DFT results

ZnSi3ON4(100) slab (space group C2/m, No. 12) by DFT-r2SCAN => ionisation energy 4.6 eV
MgTeS3(10-10) slab (space group P63, No. 173) by r²SCAN+rVV10 => ionisation energy 6.0 eV
MgZn3Se4(102) slab (space group I-42m, No. 121) by r²SCAN+rVV10 => ionisation energy 6.1 eV
Sn4WO11(100) slab (space group P-1, No. 2) by DFT-PBEsol => ionisation energy 7.9 eV
Sr2LaGeN(100) slab (space group Pnma, No. 62) by DFT-r2SCAN => ionisation energy 1.8 eV
Pt2SiS2 (space group Pbcn), (110) surface by DFT-r2SCAN => ionisation energy 5.5 eV
Bi2CdO4(110) slab (space group P42/mbc, No. 135) by DFT-r2SCAN => ionisation energy 6.3 eV
YInTe2(0001) slab (space group R-3m, No. 166) by DFT-r2SCAN => ionisation energy 3.9 eV